Computed values

gaseous SOBr2, name: thionyl bromide / ωB97M-V without VV10//ωB97X-D3(BJ) (remark: not checked against measurements) / mean electronic polarisability at zero frequency 11.1 Å3
gas-phase reaction VO(OiPr)3 + HF → VOF(OiPr)2 + iPrOH / ωB97M-V//PBE0-D3(BJ) (remark: not checked against measurements; the barrier from the reactants' complex may be much higher) / ΔH‡ (298 K), one step, relative to separated reactants 16.0 kJ mol⁻¹ / ΔG‡ (298 K, 1 bar), one step, relative to separated reactants 56 kJ mol⁻¹ / ΔG‡ (500 K, 1 bar), one step, relative to separated reactants 84 kJ mol⁻¹ / ΔG‡ (700 K, 1 bar), one step, relative to separated reactants 112 kJ mol⁻¹
non-crystalline MgAl2O4, reaction Al-O + H2O → Al-OH + H-O of one molecule with one Al-O bond, at one 1.91 Å bond picked as typical, with the attacked Al bonded to 6 O, and the leaving O to 3 Al and 1 Mg at angles of 91°, 95° and 166° to the bond, at the transition state / r2SCAN+rVV10 (remark: a learned potential made the glass; other bonds change too) / ν_imag (rest of the glass frozen) 264 cm^-1 / distance between the attacked Al and the leaving O 2.93 angstrom / Al–O_mol distance at the attacked Al 2.02 angstrom / internuclear distance r from the transferred H to the O of the attacking molecule 0.98 angstrom / O···H distance (leaving atom to transferred atom) 1.65 angstrom
amorphous In-Zn oxide (In:Zn = 2:1), O atom (bonded to 2 In and 2 Zn at 1.96 to 2.14 Å), defect-free, quenched sample 1 / r²SCAN (remark: such values missed their lab check; a learned potential made the glass) / ¹⁷O quadrupole coupling C_Q (eQV_zz/h) 2.55 MHz / EFG asymmetry parameter η 0.58
the gas-phase oxidative addition Pt(CH3)2(CO) + Si2H6 → Pt(SiH3)2(CH3)2(CO) / transition-state theory with Eckart tunneling on ωB97M-V//ωB97X-D3(BJ) (remark: this method missed its lab check on rates; overstated, as the saddle lies below the reactants; may be far slower at low pressure) / log10 rate constant (cm3 molecule-1 s-1, 100 °C, high-P limit) -9.5 / log10 rate constant (cm3 molecule-1 s-1, 200 °C, high-P limit) -10.0 / log10 rate constant (cm3 molecule-1 s-1, 300 °C, high-P limit) -10.7 / log10 rate constant (cm3 molecule-1 s-1, 400 °C, high-P limit) -11.3
free pair of neutral vanadium and indium atoms, lowest-energy state found, separate α and β spatial orbitals / scalar-relativistic r2SCAN / expectation value of S² at a separation of 1.2 Å 12.01 / expectation value of S² at a separation of 1.3 Å 6.44 / expectation value of S² at a separation of 1.4 Å 6.38 / expectation value of S² at a separation of 1.5 Å 6.35 / expectation value of S² at a separation of 1.6 Å 6.35 / expectation value of S² at a separation of 1.8 Å 12
ZnO(10-10) (wurtzite, P6_3mc, bare surface), ligand transfer O* + NbF5 → O-NbF4* + F*, which hands F to a top Zn atom (originally bonded to 3 O), cell area 1.34 nm² / r2SCAN+rVV10 (remark: not checked against measurements) / E_ads before reaction (negative = bound) -3.02 eV / reaction energy relative to the separated reactants -2.69 eV
ZnO (space group P63mc) with 2.08% F occupancy of the O sites (8.8×10²⁰ F atoms per cm³), periodic charge-neutral doping, pristine r2SCAN lattice constants / r²SCAN (remark: not checked against measurements) / Δ(EF − E_CBM) on switching on spin-orbit coupling for the pristine host in the rigid-band approximation (RBA) at the same n-type carrier density 0.000 eV